DFT results

Formula, Case, Functional, Remark, Lowest-formation-energy charge state with the Fermi level at the valence band edge of amorphous InGaZnO4 [e], Stable charge q with the Fermi energy at the amorphous InGaZnO4 conduction-band edge [e]
V_O + NH complex near the a-SiO2/a-InGaZnO4 interface, "a-SiO2 side of interface 1, d = 0.3 Å", r2SCAN, one site in one model; shallow levels aren't counted; the passivant doesn't stay bonded at the defect; includes a wider rearrangement of the stack, 3, 0.00